DFT results

Compound & Symmetry & Case & Method & Result \\
\hline
WTiV₂O₈ (tungsten titanium vanadium oxide) & Pm & +5.4% shear strain between [010] and [001] & DFT-PBE & calculated band gap 0.00 eV \\
S₃Br & - & 2D sheet & DFT-PBE & electron affinity 5.07 eV \\